Crystal, System, Theory, Remark, Result
H-terminated Ge(110) (one H per surface Ge atom), "etch step (*Ge)(*GeH)2GeH + NH3(g) → (*GeH)2GeH(NH2) + *GeH (NH3 breaking the Ge-Ge back bond), 1.36 nm² slab model", HSE06-D3(BJ)//r²SCAN+rVV10, "its k-points omit Γ, so the gap may be too wide", "theoretical band gap of the thin slab before the reaction step, including surface states 2.47 eV; E_HOMO − E_vac of the slab before reaction -5.14 eV; vacuum-referenced lowest unoccupied eigenvalue of the slab prior to the step -2.67 eV; theoretical HOMO–LUMO gap of the thin slab with the reaction products adsorbed, including surface states 2.49 eV"
α-cristobalite SiO2(101) surface with 4.9 single silanol groups per nm², "S atom (in Cl3HSW; bonded to H and W) of the adsorbed product of the step O-WCl4* + H2S → O-WCl3(SH)* + HCl (earlier: WCl5 binds at O-H and loses Cl as HCl), adsorption density 0.61 nm⁻²", r²SCAN on r²SCAN+rVV10 geometries, the product may have lower forms, "S Bader charge (ground state) -0.26 e; QTAIM charge of S in the presence of the core hole, including the hole's charge -0.20 e; Bader electrons gained by the adsorbate upon core-hole creation (overestimates the charge transfer) 0.16"
aqueous half-reaction [Cu(NH3)(H2O)5]³⁺ + e⁻ ⇌ [Cu(NH3)(H2O)4]²⁺ + H2O, -, LC-ωPBE-D3(BJ)/SMD//B3LYP-D4 with no outer waters and a literature proton hydration energy, the same calculation in ωB97M-V/SMD missed its lab check; the method's mean absolute error on like measurements is 0.44 V, E°_red (vs. SHE) 3.39 V
SiHF3* dissociation to SiHF2* and F* on Mo/Si-terminated t-MoSi2(110), -, RPBE//rev-vdW-DF2, it probably has a faster way to split, E_a from the adsorbed reactant 1.25 eV; apparent activation energy relative to the gas-phase reactant 0.74 eV